Simulation summary

DFT-HSE06 gives NFO in Imma, no. 74 a theoretical Eg of 2.31 eV.